Simulation summary

Mg₂CdN₂ (magnesium cadmium nitride) [I4/mmm, tetragonal], (110) face, 4.4 Å film by LDA -> calculated lowest direct bandgap 0.539 eV
In₃AlP₂Sb₂ [Fmm2, orthorhombic], neutral interstitial Al, 32-atom cell by r²SCAN -> max. displacement of host atoms 0.838 Å
Ta-Co-Al compound Ta₄CoAl [P4/mcc, tetragonal] by HSE06 -> calculated energy gap 0.0 eV
Mg-Zr-Al compound MgZr₂Al [P4/mmm, tetragonal], neutral Al monovacancy, 36-atom cell by LDA -> density of states within about 0.4 eV of the Fermi energy 0.851 states/eV per atom